Computed values

Task: estimate the r2SCAN result for orthorhombic AlFeY (Amm2).
Answer: cell volume per atom 19 Å^3/atom

Q: What does r2SCAN+rVV10 give for monoclinic C8H6AgNO2 (P2_1/c)?
A: The mean Bader effective charge QB of Ag is 0.61 e, the mean Bader effective charge QB of C is 0.32 e, the mean Bader effective charge QB of O is -1.24 e, the mean Bader effective charge QB of N is -1.30 e and the mean Bader effective charge QB of H is 0.10 e.

Task: estimate the r2SCAN result for orthorhombic GePdTa (Pnma).
Answer: real permittivity ε′ at 633 nm 6.3 and imaginary relative permittivity (2nk) at 633 nm 21

Q: What does r2SCAN give for hexagonal CaHgSn (P6_3mc)?
A: The shear elastic modulus is 30.4 GPa, the Young's modulus is 75.8 GPa, the Poisson's ratio is 0.25, the D_calc is 7.55 g/cm^3, the hydrostatic bulk modulus is 48.6 GPa and the universal anisotropy index A^U is 0.28.

Task: estimate the r2SCAN result for tetragonal AlBiLa6 (P4/mmm).
Answer: saturation magnetic polarisation Js 0.011 T and spin polarization at EF -2 %

Task: estimate the r2SCAN+U result for V6O13 (C2/m).
Answer: electronic DOS at the Fermi energy 0.10 per eV per atom

Task: estimate the r2SCAN result for orthorhombic GaRhZn (Pmmm).
Answer: mean Bader effective charge QB of Rh -0.82 e, mean Bader effective charge QB of Zn 0.37 e and mean Bader effective charge QB of Ga 0.45 e

Task: estimate the r2SCAN+rVV10 shifted to the HSE06 gap result for rhombohedral Po3Rb3SeTa (R3m).
Answer: refractive index in the long-wavelength limit 2.37, high-frequency relative permittivity 5.61, 589 nm refractive index 2.86, long-wavelength birefringence 0.153, optical birefringence at 589 nm 0.426 and E_onset (direct absorption, α = 1/μm) 1.83 eV

Task: estimate the r2SCAN+rVV10 result for monoclinic Cl6CuInNa (C2).
Answer: magnetization M 0.0 μB per atom

Task: estimate the r2SCAN result for monoclinic Au6Ba2PdPt (C2/m).
Answer: Fermi-level DOS projected onto Ba 5d orbitals (per eV per Ba atom) 0.18, Fermi-level DOS projected onto Pd 4d orbitals (per eV per Pd atom) 0.21, Fermi-level DOS projected onto Pt 5d orbitals (per eV per Pt atom) 0.25 and Fermi-level DOS projected onto Au 5d orbitals (per eV per Au atom) 0.057

Q: What does r2SCAN+rVV10 shifted to the HSE06 gap give for triclinic C22H32S4 (P-1)?
A: The refractive index at 589 nm at 34° to the c axis is 1.67, the RI at 589 nm (vibration direction 14° from b) is 1.95 and the principal refractive index at 589 nm (35° from a) is 2.00.

Task: estimate the r2SCAN result for monoclinic Ba2O21Ta6Te2 (C2/m).
Answer: electron DOS effective mass 2.3 m_e, effective conduction band density of states (300 K) 8.9e+19 cm^-3, energy difference between the first and second conduction bands 0.00 eV, mh* 4.3 m_e, DOS effective mass m*_DOS (holes) 5.6 m_e and VB effective density of states at 300 K 3.3e+20 cm^-3